First-principles data

Q: What does r²SCAN give for a Ga atom (neighbours O at 1.88, 1.94, 2.02 and 2.05 Å; H at 1.59 Å; nearest metal Ga at 3.02 Å; 1.59 Å from the defect) at an O vacancy holding one H (charge -1; as H on metal; the missing O was bonded to 2 In and 2 Ga; nearest metals Ga at 1.8 Å, Ga at 2.3 Å, In at 2.5 Å, Zn at 3.4 Å and In at 3.5 Å) in a-InGaZnO4 cooled at a rate of 270 × 10¹² K/s (remark: not checked against measurements; a learned potential made the glass; the structure isn't a minimum in HSE06; it may ionize in a larger cell; metals trap two of the electrons, and in HSE06 such forms are almost never as stable as charge +1; includes a lasting rearrangement of the glass; without the cell's charged background, about 0.2 eV higher per unit of positive charge; with the core hole its sign may differ)?
A: The initial-state Ga 1s binding-energy shift (relative to its element's mean in the defect-free film) is -0.03 eV and the initial-state Ga 1s binding-energy shift (relative to the same atom without the defect) is -0.10 eV.